{"compound": "amorphous Ga-Zn mixed oxide with a molar Ga-to-Zn ratio of 1:1", "system": "Ga atom (bonded to 4 O; 3.59 Å from the defect) at interstitial H (charge -1; as H on metal; nearest metals Ga at 1.6 Å, Zn at 1.7 Å, Zn at 2.7 Å, Ga at 2.7 Å and Ga at 3.2 Å)", "method": "HSE06 on r2SCAN geometries", "remark": "such values missed their lab check; a learned potential made the glass; usually not the lowest form at this charge; includes a lasting rearrangement of the glass", "gallium-71 quadrupolar coupling C_Q [MHz]": -19.5}
{"compound": "amorphous Ga-Zn oxide (Ga:Zn = 5:1)", "system": "Ga atom (bonded to 6 O; to 5 O without the defect; 3.96 Å from the defect) at interstitial H (charge -1; as H on metal; nearest metals Ga at 1.6 Å, Ga at 2.3 Å, Ga at 2.6 Å, Ga at 3.0 Å and Ga at 3.2 Å)", "method": "HSE06 on r2SCAN geometries", "remark": "such values missed their lab check; a learned potential made the glass; usually not the lowest form at this charge", "gallium-71 quadrupolar coupling C_Q [MHz]": -18.8}
{"compound": "amorphous In-Ga-Zn oxide (In:Ga:Zn = 2:1:2)", "system": "Ga atom (bonded to 5 O at 1.90 to 2.00 Å), defect-free, quenched sample 6", "method": "r2SCAN with semicore states", "remark": "such values missed their lab check; a learned potential made the glass", "gallium-71 quadrupolar coupling C_Q [MHz]": 13.5}
{"compound": "amorphous In-Ga-Zn oxide (In:Ga:Zn = 2:3:1)", "system": "Ga atom (bonded to 5 O; to 4 O without the defect; 3.99 Å from the defect) at an O vacancy (charge +2; the missing O was bonded to 1 In and 2 Ga; nearest metals Ga at 1.9 Å, Ga at 2.3 Å, In at 2.5 Å, In at 3.0 Å and Ga at 3.2 Å)", "method": "HSE06 on r2SCAN geometries", "remark": "such values missed their lab check; a learned potential made the glass", "gallium-71 quadrupolar coupling C_Q [MHz]": -22.1}